DFT results

[r²SCAN] HfSiO4 (space group I41/amd), Ti on Hf's site next to a vacancy of Hf, in its lowest form at each charge (remark: not checked against measurements): relaxation volume (charge -2, Fermi level at the valence band top) = 0.4 Å³, relaxation volume (charge -2, Fermi level at the conduction band bottom) = -7.6 Å³, slope of the formation energy with tensile biaxial strain in the (001) plane (charge -2, Fermi level at the valence band top) = 37 meV/%, slope of the formation energy with tensile strain under uniaxial stress along [100] (charge -2, Fermi level at the valence band top, minimum over orientations) = -48 meV/%, slope of the formation energy with tensile strain under uniaxial stress along [100] (charge -2, Fermi level at the valence band top, maximum over orientations) = 83 meV/%
[HSE06] HfZrO₄ (space group Pc), Sr at the Hf position complexed with Sr at the Hf position, ordered alloy, lowest-energy configuration for each charge state (remark: not checked against measurements): relaxation volume (charge -2, Fermi level at the valence band top) = 27.5 Å³, relaxation volume (charge -2, Fermi level at the conduction band bottom) = 24.0 Å³, slope of the formation energy with tensile biaxial strain in the (001) plane (charge -2, Fermi level at the valence band top) = -455 meV/%, slope of the formation energy with tensile strain under uniaxial stress along [100] (charge -2, Fermi level at the valence band top) = -138 meV/%